GGA-PBE gives Hf2ZrTiO8 (Pmm2, no. 25) a theoretical band-gap energy of 2.32 eV.